Calculated properties

formula	case	theory	remark	O K-edge absorption threshold (taken at a cross-section of 0.25 Mb) [eV]	E_centroid (O K-edge XAS, 528–548 eV) [eV]	O K-edge XAS peak position (1st of 2 peaks) [eV]	E_peak (O K-edge XAS, 2nd of 2 peaks) [eV]
amorphous InGaZnO4 of low density (5.53 g/cm³)	O atom (neighbours Ga at 1.86 Å (which has 4 O), Ga at 1.88 Å (4 O), In at 2.13 Å (5 O)), defect-free, quenched sample 4, 1 eV broadening, energy scale calibrated to ZnO's measured peak	r2SCAN with half a core hole	such values missed their lab check; a learned potential made the glass	532.80	538.72	536.6	546.1